compound	case	method	remark	E_slab+ads − E_slab − E_ads,free [eV]
O3 adsorbed on amorphous SiO2 with 4.1 F per nm²	coverage 0.69 per nm², intact	ωB97M-V//r2SCAN+rVV10	not checked against measurements; one small patch, and a learned potential made the glass; the surface is metastable, as it has a lower form	-0.34